Simulation summary

* NiFePt₂Ca₄N₂ [I4/mmm], -0.8% biaxial strain in the (001) plane: PBEsol net magnetic moment μ 0.1 μB per atom
* Y₃InSc₄Te₄ (yttrium indium scandium telluride) [I4mm]: PBEsol E_f -0.8 eV atom⁻¹
* Li4Sr3Sn2N6 [C2/m]: PBEsol low-frequency dielectric constant 29
* ordered PbHf₀.₅Ti₀.₅O₃ [Imm2], at 8 GPa: PBEsol length of lattice vector a 5.298 Å, b lattice parameter 5.271 Å, lattice constant c 9.444 Å, ρ_calc 9.278 g/cm³, nearest-neighbor distance averaged over all atoms 2.021 Å, shortest O nearest-neighbour distance 1.844 Å
* Bi4S4I3Cl [Cm]: PET-OMat-S+D3(BJ) (machine-learned potential) (remark: without LO-TO splitting) top zone-centre optical mode 251 cm⁻¹
* K2Al2Se3Te [C2]: SevenNet-0+D3(BJ) (machine-learned potential) (remark: without LO-TO splitting) top zone-centre optical mode 383 cm⁻¹
* diindium selenide [Cmcm], on the lattice of In2Te: r2SCAN (remark: without LO-TO splitting) top zone-centre optical mode 98 cm⁻¹
* ordered CdS₀.₂Te₀.₂Se₀.₆ [P1]: r2SCAN V/N 29 A^3/atom